crystal & theory & r2SCAN resistivity of a square wire of width 8 nm at room temperature [μΩ-cm] \\
\hline
hexagonal Laves phase ZrAl$_{2}$ & r²SCAN & 56.4 \\